Computed values

Q: What does LDA give for Sc2CF2 [R-3m, no. 166]?
A: The electron effective mass is 0.65 m₀.

Task: estimate the BEEF-vdW result for BiSbSi2O7 [C2, no. 5].
Answer: electron effective mass 0.79 m₀